DFT results

Crystal  Space group  System  Method  Remark  Result
alpha-quartz SiO₂  P3₂21, #154  (Ge_Si–B_Si) defect complex, 0 charge state, S = 1/2, symmetry close to C1  HSE06 hybrid DFT  -  combined contribution of all boron atoms to the net spin magnetisation 0.00 electrons; combined contribution of all germanium atoms to the net spin magnetisation -0.01 electrons; combined contribution of all oxygen atoms to the net spin magnetisation 1.01 electrons; combined contribution of all silicon atoms to the net spin magnetisation 0.00 electrons
RuSi  Pm3̄m, #221  off-center H on the Ru site  r2SCAN meta-GGA  not checked against measurements  relative formation energy of H (most stable site = 0) under extreme Ru-rich conditions, at which a native defect forms at no energy cost 0.82 eV; relative formation energy of H (most stable site = 0) under extreme Si-rich conditions, at which a native defect forms at no energy cost 0.00 eV; formation energy relative to the most stable H site, at the midpoint of the chemical potential range 0.09 eV
In-Ga-Zn oxide (amorphous, 3:2:1 metal atomic ratio)  -  O atom (bonded to 2 In, 1 Ga and 1 Zn at 1.86 to 2.23 Å), quenched sample no. 1, free of defects  LAK on r2SCAN geometries  such values missed their lab check; a learned potential made the glass  nuclear quadrupole coupling constant C_Q of ¹⁷O -1.39 MHz
PbS  Fm3̄m, #225  (100) cleavage, both surfaces Pb–S terminated, initial interplanar distance 2.99 Å at the cleavage plane  r2SCAN meta-GGA  on a k-mesh that may miss the band edges  calculated electronic band gap (cleaved without relaxation, surfaces far apart) 1.24 eV
amorphous In-Ga-Zn oxide (In:Ga:Zn = 2:1:2)  -  O atom (bonded to 1 In, 2 Ga and 1 Zn; 2.98 Å from the defect) at an O vacancy (charge +2; the missing O was bonded to 1 In, 1 Ga and 1 Zn; nearest metals Zn at 2.3 Å, Ga at 2.7 Å, In at 3.0 Å, In at 3.1 Å and Ga at 3.4 Å)  HSE06 on r2SCAN geometries  such values missed their lab check; a learned potential made the glass  nuclear quadrupole coupling constant C_Q of ¹⁷O -3.32 MHz
amorphous Al₂O₃ with 7.2 OH/nm²  -  reaction O-[C4H12NSi]* + AlMe3 → O-AlMe2* + [C4H12NSi]Me (AlMe3 = trimethylaluminium) at a full inhibitor layer of bis(dimethylamino)dimethylsilane (bound by SiMe2(NMe2)2 + H* → SiC4H12N* + C2H7N; 1.8 per nm²), less one molecule per cell,, 1.11 nm² slab cell, gas phase at 10 Pa  transition-state theory on rev-vdW-DF2//r2SCAN+rVV10  not checked against measurements; from a constrained structure, not a true saddle; one patch of a glass that a learned potential made; other bonds change too; the slab has a lower form; with estimated vibrations  log10(net TOF / s⁻¹) at 150 °C, without competing reactions -2.9; log10(net TOF / s⁻¹) at 250 °C, without competing reactions -0.4; log10(net TOF / s⁻¹) at 350 °C, without competing reactions -0.5
Mo  -  (v_Mo–Pt_Mo) defect complex, in the lowest-energy configuration along its migration path  r2SCAN meta-GGA  a rival form or path lies close; the same calculation in PBEsol missed its lab check  Ω_rel -6.7 Å^3
CaAu₂  Imma, #74  r2SCAN-relaxed structure, a < b < c  LAK  -  average carrier speed at the Fermi level 9.25 ×10⁵ m/s